DFT results

Q: What does DFT-r2SCAN give for an O atom (bonded to 4 In; 3.13 Å from the defect) at an O vacancy (charge 0; the missing O was bonded to 4 In; nearest metals In at 1.4 Å, In at 2.0 Å, In at 2.4 Å, In at 2.5 Å and Zn at 3.3 Å) in In-Zn-O in the amorphous phase (In:Zn at. ratio 1:1) (remark: such values missed their lab check; a learned potential made the glass)?
A: The nuclear quadrupole coupling constant C_Q of ¹⁷O is -1.04 MHz and the quadrupolar asymmetry parameter ηQ is 0.69.

Q: What does HSE06 on r²SCAN geometries give for an O atom (bonded to 1 Ga and 2 Zn; to 1 Ga and 3 Zn without the defect; 2.84 Å from the defect) at interstitial H (charge +1; as a hydroxyl; nearest metals Zn at 2.3 Å, Zn at 2.6 Å, In at 2.7 Å, Ga at 2.7 Å and Zn at 2.7 Å) in a-InGaZnO4 model prepared by cooling at 270 K/ps (remark: such values missed their lab check; a learned potential made the glass)?
A: The nuclear quadrupole coupling constant C_Q of ¹⁷O is -4.50 MHz.